| formula | method | remark | electron barrier [eV] | hole barrier [eV] |
|---|---|---|---|---|
| In2AsP(001) covered by Y5Si3 | r2SCAN with HSE06 band edges | this method failed its lab check | -0.35 | 1.10 |
| Pd5In3 on Si(111) | r2SCAN with HSE06 band edges | this method failed its lab check | 0.64 | 0.47 |